First-principles data

Sc₆C₂Bi₃ in I4/mmm, #139, (101) surface plane, 4.3 Å thick film
functional: LDA
remark: doubtful
work function: 3.37 eV

Sn₄Cu₂Pd in R3̄m, #166, (101̄1) surface plane, 11.0 Å thick film
functional: rMS-RPBEl
work function: 4.16 eV

MoTa₂O₆ in P4₂/mnm, #136, (001) surface plane, 12.8 Å thick film
functional: PBEsol
work function: 3.81 eV

Ca4LaSe5 in I4/mmm, (100) surface, 8.3 Å film
functional: HISS
work function: 2.28 eV

Fe₃Ti₂Zr in P4/mmm, #123, (110) surface plane, 8.4 Å thick film
functional: LDA
remark: doubtful
work function: 4.49 eV

PdPt₂Ge₄ in R3̄m, #166, (112̄0) surface plane, 7.9 Å thick film
functional: HSE06
work function: 4.74 eV

SrBa₃ in Cmcm, #63, (001) surface plane, 10.3 Å thick film
functional: PBEsol
work function: 2.49 eV

Al, (001) film, about 12 Å thick, with Ni for the outermost Al
functional: LDA
work function: 4.80 eV

Ni₄PtCo₂ in Imm2, #44, (010) surface plane, 5.2 Å thick film
functional: r2SCAN
work function: 4.82 eV

AlTa in P6₃/mmc, #194, (101̄0) surface plane, 12.6 Å thick film
functional: r2SCAN
work function: 4.42 eV

VTi₂Si₂Ge in Cmmm, #65, (010) surface plane, 12.8 Å thick film
functional: r²SCAN+rVV10
work function: 3.89 eV

CuNb2Se6, S substituting for Se (site 2 of 3) in a sheet, 1 in 18
functional: r2SCAN
remark: doubtful
work function: 5.23 eV

Al₃ZnNi₄ in P4/mmm, #123, (110) surface plane, 10.1 Å thick film
functional: AM05
work function: 4.54 eV

Ga₃ZnY₄ in Imm2, #44, (010) surface plane, 10.7 Å thick film
functional: r²SCAN+SOC
work function: 3.39 eV

WTaSe₄ in Pmma, #51, two-dimensional (2D) nanosheet, 2 ML
functional: optB86b-vdW
work function: 5.52 eV

Ag₃Au₄Pd in I4/mmm, #139, (100) surface plane, 6.1 Å thick film
functional: HSE12s
work function: 4.61 eV

La₂PAs in P4/mmm, #123, (110) surface plane, 12.1 Å thick film
functional: WC
work function: 3.54 eV

VS in P6̄m2, #187, (112̄0) surface plane, 6.2 Å thick film
functional: PBEsol
work function: 4.05 eV

Al₅RhIr₄ in P4/mmm, #123, (110) surface plane, 6.3 Å thick film
functional: rMS-RPBEl
work function: 4.96 eV

TlRuOCl₄, V_Tl (q = 0) in a sheet, 28-site supercell
functional: PBEsol
work function: 6.65 eV

SnNi₈As₂ in P1̄, #2, (001) surface plane, 6.0 Å thick film
functional: HSE12s
work function: 4.89 eV

SrKSb in P6₃/mmc, #194, (101̄0) surface plane, 5.0 Å thick film
functional: LDA
work function: 3.47 eV

Y₂LaMg₅ in I4/mmm, #139, (100) surface plane, 7.9 Å thick film
functional: HSE06
work function: 3.52 eV

Sn₆Mg₅Ca, thin film exposing the (010) face, approximately 14 Å in thickness, {110}-oriented in the parent tetragonal frame, zinc in place of the outermost magnesium
functional: HSE03
work function: 4.13 eV